formula & system & method & d$_{TS}$(H–N) of the bond formed in the reaction [Å] & d$_{TS}$(C–H) of the bond cleaved in the reaction [Å] & lower bound on the imaginary frequency along the reaction coordinate at the transition state [cm^-1] \\
\hline
clean TiN(100) & reaction EtOH → C2H5O* + H* (by C-H scission, with the H going to the surface's N; EtOH = ethanol), cell footprint 1.16 nm² & r2SCAN+rVV10 & 1.22 & 1.55 & 1048 \\